Computed values

C15 NbCr2 (Fd-3m), Sb substituting for Cr, 1 in 16 / HSE06 / substitution energy E_sub: -1.4 eV
Sc₄InS₂ (P2₁/m, monoclinic), I-for-S substitution (I_S), site fraction 1/8 / LDA (remark: doubtful: it includes the strain energy of another functional's geometry) / substitution energy E_sub: 3.3 eV
1T-silicon ditelluride, Pd-for-Si substitution (Pd_Si), site fraction 1/9 / LDA (remark: doubtful: it includes the strain energy of another functional's geometry) / substitution energy E_sub: -1.1 eV
Mn₂CoAl (F-43m, cubic), Nb-for-Co substitution (Nb_Co), site fraction 1/8 / r2SCAN+rVV10 (remark: doubtful) / substitution energy E_sub: 0.9 eV
In₃N₂P (Cmc2₁, orthorhombic), Ti-for-In substitution (Ti_In) (site 3 of 3), site fraction 1/12 / PET-OMat-S (machine-learned potential) / substitution energy E_sub: -1.9 eV
ordered Ga₀.₅Al₀.₅P (C2, monoclinic), Pb-for-Al substitution (Pb_Al) (site 2 of 3), site fraction 1/9 / HSE06 (remark: doubtful: it includes the strain energy of another functional's geometry) / substitution energy E_sub: 3.1 eV
Mg₅PtZn₄ (P4/mmm, tetragonal), Li-for-Mg substitution (Li_Mg) (next to 6 Mg and 8 Zn), site fraction 1/20 / HSE06 / substitution energy E_sub: -0.2 eV
AsO2, P substituting for O (site 1 of 3) in a sheet, 1 in 16 / optPBE-vdW (remark: doubtful: it includes the strain energy of another functional's geometry) / substitution energy E_sub: 3.2 eV
ScTi₂Co₃ (P4/mmm, tetragonal), Ir-for-Co substitution (Ir_Co) (13-fold site), site fraction 1/12 / PBEsol / substitution energy E_sub: -1.1 eV
Yb2SnGe2 (P4/mbm), Zn substituting for Ge, 1 in 12 / SG4 (remark: doubtful: it includes the strain energy of another functional's geometry) / substitution energy E_sub: 0.6 eV
Pd₃Ni₄Ge₄ (Imm2, orthorhombic), Al-for-Ge substitution (Al_Ge) (9-fold site), site fraction 1/12 / HSE06 / substitution energy E_sub: -0.6 eV
PtCoO₂ delafossite, Be-for-Pt substitution (Be_Pt), site fraction 1/7 / r2SCAN+rVV10 / substitution energy E_sub: -0.9 eV